Simulation summary

- oxidation of the Si-Si bond in the silicon cluster model Si(SiH₃)(OH)₂-SiH₃ by HOCl in aqueous solution, oxidation in a single elementary step, 1 molar etchant, 3 more waters included explicitly: DLPNO-CCSD(T)/CBS//B3LYP-D4 plus ωB97M-V/SMD solvation (remark: this method missed its lab check; only the oxidant's O transfer was searched, and its Cl transfer may be much faster) Gibbs energy barrier at 25 °C (largest rise from the reactants or any minimum reached first) 84.3 kJ/mol, log10 of the Eyring rate per bond in s⁻¹ (25 °C, 1 mol/L of etchant) -2.0
- the aqueous cleavage of the Si-N bond of Si(OH)3-NHSi(OH)3 (a cluster model of silicon nitride) by F⁻ with NH4⁺, 3 further explicit waters, etchant at 1 mol/L, its parts already together, associative path: PBE0-D3(BJ)/SMD//B3LYP-D4 (remark: this method missed its lab check; ωB97M-V's Si-N barriers are far below those from measured etch rates) Gibbs energy barrier at 25 °C (largest rise from the reactants or any minimum reached first) 39.1 kJ/mol, log10 of the Eyring rate per bond in s⁻¹ (25 °C, 1 mol/L of preassociated etchant) 5.9
- the aqueous cleavage of the Si-C bond of SiF3-CH2CH2SiH3 (a cluster model of SiC or SiCO) by HF2⁻, 3 further explicit waters, etchant at 1 mol/L, associative path: r2SCAN-D4/SMD//B3LYP-D4 (remark: this method missed its lab check; B3LYP-D4 and ωB97M-V disagree, so the saddle may be misplaced) Gibbs energy barrier at 25 °C (largest rise from the reactants or any minimum reached first) 90.8 kJ/mol, log10 of the Eyring rate per bond in s⁻¹ (25 °C, 1 mol/L of etchant) -3.1
- breaking of the Cd-Te bond in a cluster model of CdTe, Cd(OH)(H₂O)₂-TeH, on reaction with HBr in the aqueous phase, route starting with metal binding of the new group, in 1 M pre-associated etchant with 3 extra explicit solvent waters: ωB97M-V/C-PCM//B3LYP-D4 (remark: this method missed its lab check; the metal has fewer neighbors than in many solids, so may react far more easily than its film; the metal may hold too few waters; ωB97M-V's barriers on metals are below measured ones) Gibbs energy barrier at 25 °C (largest rise from the reactants or any minimum reached first) 50.3 kJ/mol, log10 of the Eyring rate per bond in s⁻¹ (25 °C, 1 mol/L of preassociated etchant) 4.0
- the aqueous oxidation of the Si-Si bond of Si(OH)3-SiH2CH3 (a cluster model of carbon-doped silicon) by peracetic acid, 3 further explicit waters, etchant at 1 mol/L, multistep oxidation: ωB97M-V/C-PCM//B3LYP-D4 (remark: this method missed its lab check) Gibbs energy barrier at 25 °C (largest rise from the reactants or any minimum reached first) 78.5 kJ/mol, log10 of the Eyring rate per bond in s⁻¹ (25 °C, 1 mol/L of etchant) -1.0
- OH⁻-mediated Ge–Si bond scission in the SiGe model cluster GeH₂(SiH₃)-SiH₃ in water, 4 additional explicit H₂O, etchant at 1 mol L⁻¹, alternative pathway (associative) rather than the lowest found: PBE0-D3(BJ)/SMD//B3LYP-D4 (remark: this method missed its lab check; ωB97M-V's barriers for Ge and SiGe are far above those from measured etch rates) Gibbs energy barrier at 25 °C (largest rise from the reactants or any minimum reached first) 119.9 kJ/mol
- aqueous cleavage of the Si-O bond of the silicon oxynitride cluster model Si(NH₂)(OH)₂-OSiH₃ by two HF, 3 extra explicit H2O, [preassociated etchant] = 1 M, associative alternative to the lowest-energy path found: ωB97M-V/C-PCM//B3LYP-D4 (remark: this method missed its lab check) Gibbs energy barrier at 25 °C (largest rise from the reactants or any minimum reached first) 42.5 kJ/mol
- Ti–N bond scission by H₃PO₄(aq) in the Ti(OH)₃-NH₂ cluster model of an oxidized Ti nitride surface, pathway with the entering group first bound to the metal, at 1 M etchant with 3 more explicit waters: ωB97M-V/SMD//B3LYP-D4 (remark: this method missed its lab check; the metal has fewer neighbors than in many solids, so may react far more easily than its film; the metal may hold too few waters; ωB97M-V's barriers on metals are below measured ones) Gibbs energy barrier at 25 °C (largest rise from the reactants or any minimum reached first) 43.8 kJ/mol, log10 of the Eyring rate per bond in s⁻¹ (25 °C, 1 mol/L of etchant) 5.1